DFT results

1. LaY2AlC (space group P4/mmm), neutral Al-on-La antisite, 40-atom cell: r2SCAN+SOC DOS near EF (about ±0.4 eV) 0.442 states/eV per atom
2. Sr₂TiRuO₆ (strontium titanium ruthenium oxide) (space group Fm-3m, #225), neutral vacancy on the Ru sublattice (VRu), 40-site supercell: r2SCAN+D3(BJ)-ATM DOS near EF (about ±0.4 eV) 0.180 states/eV per atom, spin polarization P close to the Fermi level 65.80 %, cell spin magnetic moment 7.957 Bohr magnetons, largest atomic spin magnetic moment 1.646 Bohr magnetons